Relaxed structures from a DFT study of adsorbed atomic O on the (111) surface of Ir (Fm-3m); unreconstructed, with the B step (close-packed, with a triangular microfacet), on the vicinal (332) surface with terraces 12.5 Å wide, one O per 8.1 Å of step

They can include metastable forms, forms that only their symmetry keeps from distorting, and reference structures, such as a clean host or a free molecule. Many lattices were held, and may come from another functional.

A slab (81 Ir and 1 O atoms), relaxed in PBEsol with the first 39 atoms held:
82
Lattice="8.1361 0 0 0 12.7206 0 0 0 24.6" pbc="T T F"
Ir 1.356 8.095 5.485
Ir 4.068 8.095 5.485
Ir 6.78 8.095 5.485
Ir 0 10.408 5.894
Ir 2.712 10.408 5.894
Ir 5.424 10.408 5.894
Ir 1.356 0 6.303
Ir 4.068 0 6.303
Ir 6.78 0 6.303
Ir 0 2.313 6.711
Ir 2.712 2.313 6.711
Ir 5.424 2.313 6.711
Ir 1.356 4.626 7.12
Ir 4.068 4.626 7.12
Ir 6.78 4.626 7.12
Ir 0 6.939 7.529
Ir 2.712 6.939 7.529
Ir 5.424 6.939 7.529
Ir 1.356 9.251 7.938
Ir 4.068 9.251 7.938
Ir 6.78 9.251 7.938
Ir 0 11.564 8.347
Ir 2.712 11.564 8.347
Ir 5.424 11.564 8.347
Ir 1.356 1.156 8.756
Ir 4.068 1.156 8.756
Ir 6.78 1.156 8.756
Ir 0 3.469 9.165
Ir 2.712 3.469 9.165
Ir 5.424 3.469 9.165
Ir 1.356 5.782 9.573
Ir 4.068 5.782 9.573
Ir 6.78 5.782 9.573
Ir 0 8.095 9.982
Ir 2.712 8.095 9.982
Ir 5.424 8.095 9.982
Ir 1.356 10.408 10.391
Ir 4.068 10.408 10.391
Ir 6.78 10.408 10.391
Ir 2.718 12.717 10.782
Ir 5.424 12.717 10.776
Ir 8.13 12.717 10.782
Ir 1.356 2.315 11.196
Ir 4.068 2.313 11.204
Ir 6.78 2.313 11.204
Ir 2.714 4.609 11.618
Ir 5.424 4.611 11.62
Ir 8.134 4.609 11.618
Ir 1.356 6.905 12.017
Ir 4.069 6.902 12.027
Ir 6.779 6.902 12.027
Ir 0.003 9.243 12.425
Ir 2.709 9.243 12.425
Ir 5.424 9.236 12.41
Ir 4.058 11.547 12.836
Ir 6.79 11.547 12.836
Ir 1.356 11.559 12.79
Ir 0.013 1.12 13.215
Ir 2.699 1.12 13.215
Ir 5.424 1.124 13.194
Ir 1.356 3.45 13.612
Ir 4.068 3.452 13.62
Ir 6.781 3.452 13.62
Ir 2.719 5.82 14.14
Ir 5.424 5.837 14.148
Ir 8.13 5.82 14.14
Ir 1.356 8.082 14.411
Ir 4.064 8.115 14.422
Ir 6.784 8.115 14.422
Ir 5.424 10.398 14.821
Ir 2.755 10.377 14.881
Ir 8.093 10.377 14.881
Ir 4.1 0.022 15.22
Ir 6.748 0.022 15.22
Ir 1.356 0.019 15.296
Ir 0.002 2.278 15.619
Ir 2.71 2.278 15.619
Ir 5.424 2.286 15.62
Ir 1.356 4.503 15.977
Ir 4.063 4.499 15.98
Ir 6.785 4.499 15.98
O 1.356 10.937 16.253

A slab (81 Ir and 1 O atoms), relaxed in PBEsol with the first 39 atoms held:
82
Lattice="8.1361 0 0 0 12.7206 0 0 0 24.6" pbc="T T F"
Ir 1.356 8.095 5.485
Ir 4.068 8.095 5.485
Ir 6.78 8.095 5.485
Ir 0 10.408 5.894
Ir 2.712 10.408 5.894
Ir 5.424 10.408 5.894
Ir 1.356 0 6.303
Ir 4.068 0 6.303
Ir 6.78 0 6.303
Ir 0 2.313 6.711
Ir 2.712 2.313 6.711
Ir 5.424 2.313 6.711
Ir 1.356 4.626 7.12
Ir 4.068 4.626 7.12
Ir 6.78 4.626 7.12
Ir 0 6.939 7.529
Ir 2.712 6.939 7.529
Ir 5.424 6.939 7.529
Ir 1.356 9.251 7.938
Ir 4.068 9.251 7.938
Ir 6.78 9.251 7.938
Ir 0 11.564 8.347
Ir 2.712 11.564 8.347
Ir 5.424 11.564 8.347
Ir 1.356 1.156 8.756
Ir 4.068 1.156 8.756
Ir 6.78 1.156 8.756
Ir 0 3.469 9.165
Ir 2.712 3.469 9.165
Ir 5.424 3.469 9.165
Ir 1.356 5.782 9.573
Ir 4.068 5.782 9.573
Ir 6.78 5.782 9.573
Ir 0 8.095 9.982
Ir 2.712 8.095 9.982
Ir 5.424 8.095 9.982
Ir 1.356 10.408 10.391
Ir 4.068 10.408 10.391
Ir 6.78 10.408 10.391
Ir 2.715 0 10.784
Ir 5.421 0 10.784
Ir 0 12.716 10.776
Ir 1.359 2.313 11.204
Ir 4.068 2.336 11.177
Ir 6.777 2.313 11.204
Ir 0 4.614 11.621
Ir 2.71 4.611 11.623
Ir 5.426 4.611 11.623
Ir 1.355 6.906 12.026
Ir 4.068 6.899 12.023
Ir 6.781 6.906 12.026
Ir 0 9.25 12.434
Ir 2.709 9.235 12.414
Ir 5.427 9.235 12.414
Ir 1.353 11.556 12.818
Ir 4.068 11.556 12.822
Ir 6.784 11.556 12.818
Ir 0 1.126 13.199
Ir 2.703 1.115 13.218
Ir 5.433 1.115 13.218
Ir 1.358 3.446 13.62
Ir 4.068 3.442 13.612
Ir 6.778 3.446 13.62
Ir 0 5.823 14.14
Ir 2.714 5.835 14.147
Ir 5.422 5.835 14.147
Ir 1.351 8.122 14.42
Ir 4.068 8.107 14.42
Ir 6.785 8.122 14.42
Ir 2.746 10.382 14.814
Ir 5.39 10.382 14.814
Ir 0 10.373 14.878
Ir 4.068 12.719 15.217
Ir 1.38 12.717 15.281
Ir 6.757 12.717 15.281
Ir 0 2.319 15.626
Ir 2.71 2.271 15.612
Ir 5.426 2.271 15.612
Ir 1.366 4.507 15.977
Ir 4.068 4.49 15.978
Ir 6.77 4.507 15.977
O 0 11.725 16.423

A slab (81 Ir and 1 O atoms), relaxed in PBEsol with the first 39 atoms held:
82
Lattice="8.1361 0 0 0 12.7206 0 0 0 24.6" pbc="T T F"
Ir 1.356 8.095 5.485
Ir 4.068 8.095 5.485
Ir 6.78 8.095 5.485
Ir 0 10.408 5.894
Ir 2.712 10.408 5.894
Ir 5.424 10.408 5.894
Ir 1.356 0 6.303
Ir 4.068 0 6.303
Ir 6.78 0 6.303
Ir 0 2.313 6.711
Ir 2.712 2.313 6.711
Ir 5.424 2.313 6.711
Ir 1.356 4.626 7.12
Ir 4.068 4.626 7.12
Ir 6.78 4.626 7.12
Ir 0 6.939 7.529
Ir 2.712 6.939 7.529
Ir 5.424 6.939 7.529
Ir 1.356 9.251 7.938
Ir 4.068 9.251 7.938
Ir 6.78 9.251 7.938
Ir 0 11.564 8.347
Ir 2.712 11.564 8.347
Ir 5.424 11.564 8.347
Ir 1.356 1.156 8.756
Ir 4.068 1.156 8.756
Ir 6.78 1.156 8.756
Ir 0 3.469 9.165
Ir 2.712 3.469 9.165
Ir 5.424 3.469 9.165
Ir 1.356 5.782 9.573
Ir 4.068 5.782 9.573
Ir 6.78 5.782 9.573
Ir 0 8.095 9.982
Ir 2.712 8.095 9.982
Ir 5.424 8.095 9.982
Ir 1.356 10.408 10.391
Ir 4.068 10.408 10.391
Ir 6.78 10.408 10.391
Ir 0 12.718 10.773
Ir 2.713 12.712 10.777
Ir 5.423 12.712 10.777
Ir 1.354 2.317 11.199
Ir 4.068 2.314 11.2
Ir 6.782 2.317 11.199
Ir 0 4.623 11.641
Ir 2.711 4.612 11.624
Ir 5.425 4.612 11.624
Ir 1.36 6.909 12.028
Ir 4.068 6.898 12.032
Ir 6.776 6.909 12.028
Ir 0 9.242 12.401
Ir 2.704 9.224 12.427
Ir 5.432 9.224 12.427
Ir 4.068 11.547 12.815
Ir 1.357 11.554 12.819
Ir 6.779 11.554 12.819
Ir 0 1.123 13.201
Ir 2.711 1.128 13.202
Ir 5.425 1.128 13.202
Ir 4.068 3.443 13.622
Ir 1.356 3.45 13.624
Ir 6.78 3.45 13.624
Ir 0 5.79 14.181
Ir 2.732 5.802 14.162
Ir 5.404 5.802 14.162
Ir 4.068 8.12 14.419
Ir 1.383 8.144 14.467
Ir 6.754 8.144 14.467
Ir 2.712 10.402 14.811
Ir 5.424 10.402 14.811
Ir 0 10.452 14.818
Ir 1.363 12.714 15.22
Ir 4.068 12.712 15.219
Ir 6.773 12.714 15.22
Ir 2.713 2.25 15.623
Ir 5.423 2.25 15.623
Ir 0 2.255 15.62
O 0 7.244 15.671
Ir 1.38 4.443 16.011
Ir 6.756 4.443 16.011
Ir 4.068 4.47 16

A slab (81 Ir and 1 O atoms), relaxed in PBEsol with the first 39 atoms held:
82
Lattice="8.1361 0 0 0 12.7206 0 0 0 24.6" pbc="T T F"
Ir 1.356 8.095 5.485
Ir 4.068 8.095 5.485
Ir 6.78 8.095 5.485
Ir 0 10.408 5.894
Ir 2.712 10.408 5.894
Ir 5.424 10.408 5.894
Ir 1.356 0 6.303
Ir 4.068 0 6.303
Ir 6.78 0 6.303
Ir 0 2.313 6.711
Ir 2.712 2.313 6.711
Ir 5.424 2.313 6.711
Ir 1.356 4.626 7.12
Ir 4.068 4.626 7.12
Ir 6.78 4.626 7.12
Ir 0 6.939 7.529
Ir 2.712 6.939 7.529
Ir 5.424 6.939 7.529
Ir 1.356 9.251 7.938
Ir 4.068 9.251 7.938
Ir 6.78 9.251 7.938
Ir 0 11.564 8.347
Ir 2.712 11.564 8.347
Ir 5.424 11.564 8.347
Ir 1.356 1.156 8.756
Ir 4.068 1.156 8.756
Ir 6.78 1.156 8.756
Ir 0 3.469 9.165
Ir 2.712 3.469 9.165
Ir 5.424 3.469 9.165
Ir 1.356 5.782 9.573
Ir 4.068 5.782 9.573
Ir 6.78 5.782 9.573
Ir 0 8.095 9.982
Ir 2.712 8.095 9.982
Ir 5.424 8.095 9.982
Ir 1.356 10.408 10.391
Ir 4.068 10.408 10.391
Ir 6.78 10.408 10.391
Ir -0.001 12.717 10.779
Ir 2.713 12.717 10.779
Ir 5.424 12.715 10.777
Ir 1.356 2.308 11.196
Ir 4.071 2.317 11.201
Ir 6.777 2.317 11.201
Ir 2.719 4.616 11.627
Ir 5.424 4.618 11.623
Ir 8.129 4.616 11.627
Ir 1.356 6.904 12.023
Ir 4.069 6.91 12.023
Ir 6.779 6.91 12.023
Ir 2.714 9.232 12.413
Ir 5.424 9.236 12.415
Ir 8.134 9.232 12.413
Ir 1.356 11.555 12.817
Ir 4.068 11.556 12.826
Ir 6.78 11.556 12.826
Ir 0.002 1.138 13.226
Ir 2.71 1.138 13.226
Ir 5.424 1.123 13.201
Ir 4.059 3.432 13.633
Ir 6.789 3.432 13.633
Ir 1.356 3.459 13.582
Ir 5.424 5.825 14.112
Ir 0.01 5.827 14.169
Ir 2.702 5.827 14.169
Ir 1.356 8.121 14.419
Ir 4.068 8.119 14.422
Ir 6.78 8.119 14.422
Ir 2.716 10.398 14.817
Ir 5.424 10.401 14.819
Ir 8.132 10.398 14.817
Ir 1.356 12.67 15.21
Ir 4.069 12.71 15.224
Ir 6.779 12.71 15.224
Ir 5.424 2.271 15.623
Ir 2.736 2.235 15.692
Ir 8.112 2.235 15.692
Ir 1.356 4.503 15.971
Ir 4.101 4.522 15.967
Ir 6.747 4.522 15.967
O 1.356 2.776 17.106

A slab (81 Ir and 1 O atoms), relaxed in PBEsol with the first 39 atoms held:
82
Lattice="8.1361 0 0 0 12.7206 0 0 0 24.6" pbc="T T F"
Ir 1.356 8.095 5.485
Ir 4.068 8.095 5.485
Ir 6.78 8.095 5.485
Ir 0 10.408 5.894
Ir 2.712 10.408 5.894
Ir 5.424 10.408 5.894
Ir 1.356 0 6.303
Ir 4.068 0 6.303
Ir 6.78 0 6.303
Ir 0 2.313 6.711
Ir 2.712 2.313 6.711
Ir 5.424 2.313 6.711
Ir 1.356 4.626 7.12
Ir 4.068 4.626 7.12
Ir 6.78 4.626 7.12
Ir 0 6.939 7.529
Ir 2.712 6.939 7.529
Ir 5.424 6.939 7.529
Ir 1.356 9.251 7.938
Ir 4.068 9.251 7.938
Ir 6.78 9.251 7.938
Ir 0 11.564 8.347
Ir 2.712 11.564 8.347
Ir 5.424 11.564 8.347
Ir 1.356 1.156 8.756
Ir 4.068 1.156 8.756
Ir 6.78 1.156 8.756
Ir 0 3.469 9.165
Ir 2.712 3.469 9.165
Ir 5.424 3.469 9.165
Ir 1.356 5.782 9.573
Ir 4.068 5.782 9.573
Ir 6.78 5.782 9.573
Ir 0 8.095 9.982
Ir 2.712 8.095 9.982
Ir 5.424 8.095 9.982
Ir 1.356 10.408 10.391
Ir 4.068 10.408 10.391
Ir 6.78 10.408 10.391
Ir 0 12.709 10.771
Ir 2.71 12.717 10.777
Ir 5.426 12.717 10.777
Ir 1.355 2.309 11.202
Ir 4.068 2.315 11.196
Ir 6.781 2.309 11.202
Ir 0 4.609 11.619
Ir 2.715 4.617 11.63
Ir 5.421 4.617 11.63
Ir 1.358 6.902 12.035
Ir 4.068 6.919 12.007
Ir 6.778 6.902 12.035
Ir 0 9.238 12.419
Ir 2.712 9.235 12.415
Ir 5.424 9.235 12.415
Ir 4.068 11.549 12.818
Ir 1.354 11.559 12.824
Ir 6.782 11.559 12.824
Ir 0 1.145 13.24
Ir 2.714 1.123 13.205
Ir 5.422 1.123 13.205
Ir 1.359 3.456 13.618
Ir 4.068 3.451 13.611
Ir 6.778 3.456 13.618
Ir 0 5.823 14.112
Ir 2.702 5.827 14.159
Ir 5.434 5.827 14.159
Ir 1.358 8.122 14.424
Ir 4.068 8.123 14.425
Ir 6.778 8.122 14.424
Ir 0 10.402 14.82
Ir 2.709 10.403 14.82
Ir 5.427 10.403 14.82
Ir 1.353 0 15.221
Ir 6.783 0 15.221
Ir 4.068 12.697 15.224
Ir 2.75 2.239 15.615
Ir 5.386 2.239 15.615
Ir 0 2.258 15.685
Ir 1.403 4.489 16.015
Ir 4.068 4.489 15.972
Ir 6.733 4.489 16.015
O 0 3.652 17.23

A slab (81 Ir and 1 O atoms), relaxed in PBEsol with the first 39 atoms held:
82
Lattice="8.1361 0 0 0 12.7206 0 0 0 24.6" pbc="T T F"
Ir 1.356 8.095 5.485
Ir 4.068 8.095 5.485
Ir 6.78 8.095 5.485
Ir 0 10.408 5.894
Ir 2.712 10.408 5.894
Ir 5.424 10.408 5.894
Ir 1.356 0 6.303
Ir 4.068 0 6.303
Ir 6.78 0 6.303
Ir 0 2.313 6.711
Ir 2.712 2.313 6.711
Ir 5.424 2.313 6.711
Ir 1.356 4.626 7.12
Ir 4.068 4.626 7.12
Ir 6.78 4.626 7.12
Ir 0 6.939 7.529
Ir 2.712 6.939 7.529
Ir 5.424 6.939 7.529
Ir 1.356 9.251 7.938
Ir 4.068 9.251 7.938
Ir 6.78 9.251 7.938
Ir 0 11.564 8.347
Ir 2.712 11.564 8.347
Ir 5.424 11.564 8.347
Ir 1.356 1.156 8.756
Ir 4.068 1.156 8.756
Ir 6.78 1.156 8.756
Ir 0 3.469 9.165
Ir 2.712 3.469 9.165
Ir 5.424 3.469 9.165
Ir 1.356 5.782 9.573
Ir 4.068 5.782 9.573
Ir 6.78 5.782 9.573
Ir 0 8.095 9.982
Ir 2.712 8.095 9.982
Ir 5.424 8.095 9.982
Ir 1.356 10.408 10.391
Ir 4.068 10.408 10.391
Ir 6.78 10.408 10.391
Ir 0 12.715 10.778
Ir 2.712 12.716 10.783
Ir 5.424 12.715 10.778
Ir 1.355 2.311 11.193
Ir 4.069 2.311 11.193
Ir 6.78 2.314 11.199
Ir 2.712 4.599 11.616
Ir 5.425 4.611 11.626
Ir 8.135 4.611 11.626
Ir 1.351 6.905 12.03
Ir 4.073 6.905 12.03
Ir 6.78 6.898 12.043
Ir 2.712 9.236 12.413
Ir 5.425 9.237 12.417
Ir 8.135 9.237 12.417
Ir 1.355 11.553 12.824
Ir 4.069 11.553 12.824
Ir 6.78 11.551 12.819
Ir 0.001 1.128 13.21
Ir 2.712 1.134 13.2
Ir 5.423 1.128 13.21
Ir 6.78 3.439 13.61
Ir 1.359 3.463 13.647
Ir 4.065 3.463 13.647
Ir 2.712 5.823 14.075
Ir 0.017 5.828 14.158
Ir 5.407 5.828 14.158
Ir 1.354 8.125 14.423
Ir 4.07 8.125 14.423
Ir 6.78 8.123 14.428
Ir 0 10.407 14.822
Ir 2.712 10.4 14.818
Ir 5.424 10.407 14.822
Ir 1.348 12.715 15.222
Ir 4.076 12.715 15.222
Ir 6.78 12.718 15.216
Ir 2.712 2.222 15.609
Ir 0.008 2.27 15.632
Ir 5.416 2.27 15.632
Ir 6.78 4.484 15.974
Ir 1.299 4.519 16.055
Ir 4.125 4.519 16.055
O 2.712 4.982 17.256

A slab (81 Ir and 1 O atoms), relaxed in PBEsol with the first 39 atoms held:
82
Lattice="8.1361 0 0 0 12.7206 0 0 0 24.6" pbc="T T F"
Ir 1.356 8.095 5.485
Ir 4.068 8.095 5.485
Ir 6.78 8.095 5.485
Ir 0 10.408 5.894
Ir 2.712 10.408 5.894
Ir 5.424 10.408 5.894
Ir 1.356 0 6.303
Ir 4.068 0 6.303
Ir 6.78 0 6.303
Ir 0 2.313 6.711
Ir 2.712 2.313 6.711
Ir 5.424 2.313 6.711
Ir 1.356 4.626 7.12
Ir 4.068 4.626 7.12
Ir 6.78 4.626 7.12
Ir 0 6.939 7.529
Ir 2.712 6.939 7.529
Ir 5.424 6.939 7.529
Ir 1.356 9.251 7.938
Ir 4.068 9.251 7.938
Ir 6.78 9.251 7.938
Ir 0 11.564 8.347
Ir 2.712 11.564 8.347
Ir 5.424 11.564 8.347
Ir 1.356 1.156 8.756
Ir 4.068 1.156 8.756
Ir 6.78 1.156 8.756
Ir 0 3.469 9.165
Ir 2.712 3.469 9.165
Ir 5.424 3.469 9.165
Ir 1.356 5.782 9.573
Ir 4.068 5.782 9.573
Ir 6.78 5.782 9.573
Ir 0 8.095 9.982
Ir 2.712 8.095 9.982
Ir 5.424 8.095 9.982
Ir 1.356 10.408 10.391
Ir 4.068 10.408 10.391
Ir 6.78 10.408 10.391
Ir 5.424 0.016 10.755
Ir 2.714 12.713 10.782
Ir 8.134 12.713 10.782
Ir 1.356 2.314 11.197
Ir 4.068 2.312 11.202
Ir 6.78 2.312 11.202
Ir 0.003 4.613 11.619
Ir 2.709 4.613 11.619
Ir 5.424 4.61 11.617
Ir 1.356 6.918 12.044
Ir 4.065 6.903 12.025
Ir 6.783 6.903 12.025
Ir 0.001 9.239 12.411
Ir 2.711 9.239 12.411
Ir 5.424 9.237 12.412
Ir 4.058 11.541 12.837
Ir 6.79 11.541 12.837
Ir 1.356 11.556 12.818
Ir 2.713 1.123 13.205
Ir 5.424 1.119 13.201
Ir 8.135 1.123 13.205
Ir 1.356 3.446 13.618
Ir 4.068 3.453 13.62
Ir 6.78 3.453 13.62
Ir 0.001 5.832 14.142
Ir 2.711 5.832 14.142
Ir 5.424 5.81 14.135
Ir 4.102 8.098 14.422
Ir 6.746 8.098 14.422
Ir 1.356 8.099 14.472
Ir 5.424 10.406 14.815
Ir 2.735 10.406 14.879
Ir 8.113 10.406 14.879
Ir 1.356 0.046 15.225
Ir 4.063 12.718 15.217
Ir 6.785 12.718 15.217
Ir 2.724 2.278 15.623
Ir 5.424 2.269 15.619
Ir 8.124 2.278 15.623
Ir 1.356 4.498 15.976
Ir 4.064 4.5 15.978
Ir 6.784 4.5 15.978
O 1.356 9.434 16.037
